First-principles data

[DFT (r2SCAN)] Au2SnAs (space group R-3m, No. 166): Au 5d PDOS at EF (states/eV/Au atom) = 0.13, Sn 5s PDOS at EF (states/eV/Sn atom) = 0.071, Sn 5p PDOS at EF (states/eV/Sn atom) = 0.40, As 4s PDOS at EF (states/eV/As atom) = 0.015, As 4p PDOS at EF (states/eV/As atom) = 0.75